Computed values

Crystal, Space group, Case, Method, DOS within ~0.4 eV of E_F [states/eV per atom]
AuCu2Zn, "Pmm2, #25", "Ga substituting for Zn, 1 of 8 replaced", PBEsol, 0.292
Y8Ge5S, "I-4, #82", "neutral missing Y atom (3-fold site), 28 atoms per supercell", PBEsol, 0.491
TiV7, "R-3m, #166", -, PBEsol, 1.670
Ni2B, "I4/mcm, #140", "Ge substituting for Ni, 1 of 16 replaced", HSE12s, 0.292